r²SCAN gives Cs₂MgCl₄ (space group I4/mmm, no. 139) a bulk modulus B0 of 21 GPa. r²SCAN predicts that YCuS₂ (space group Pnma, no. 62) has a bulk modulus B0 of 77 GPa. r²SCAN gives Li₂CaO₂ (space group P-3m1, no. 164) a bulk modulus B0 of 99 GPa. r²SCAN predicts that gallium antimonate (space group P2₁2₁2, no. 18) has a theoretical Eg (direct) of 2.25 eV and a theoretical band gap in the presence of spin-orbit coupling of 2.25 eV. r²SCAN predicts that V2Tc (space group P-3m1) has a bulk modulus B0 of 248 GPa. r²SCAN predicts that MgRh2Ga (space group Fm-3m) has a net spin moment of 0.00 μ_B/atom. r2SCAN with independent particles and HSE06's gap predicts that modified spinel magnesium orthosilicate (gap: HSE06, wavelength: 589, thickness: 500) has a polarization anisotropy of the absorption onset of 0.45 eV, an abs. coeff. (589 nm) of 0.00 per μm, a maximum theoretical power conversion efficiency (PCE) of a solar absorber layer 500 nm thick of 0.0 %, an electronic contribution to the relative permittivity at the independent-particle level of 2.75 and a Vd of 79.4. HSE gives Cu3Sc2AlO6 (space group P6322) a theoretical band gap Eg of 3.58 eV. r²SCAN predicts that a Bi₁₂PdTa₃O₂₇F(001) slab (space group P1, no. 1) has a specific surface energy of 0.59 J/m^2. r²SCAN predicts that LiPrSi₂O₆ (space group C2/c, no. 15) (remark: 4f moments left out) has a net spin moment of 0.00 μ_B/atom. RPBE gives an Au₉Ti₂₄N₁₆(001) slab (space group Cm, no. 8) (remark: on (001), next to Au) a RPBE activation energy for H₂O dissociation from the gas phase of 1.83 eV and a transition-state energy ETS for dissociative adsorption of H₂O with the RPBE functional of 1.83 eV. r²SCAN gives L12 Ni₃Pd a G-modulus of 80 GPa and an E of 211 GPa.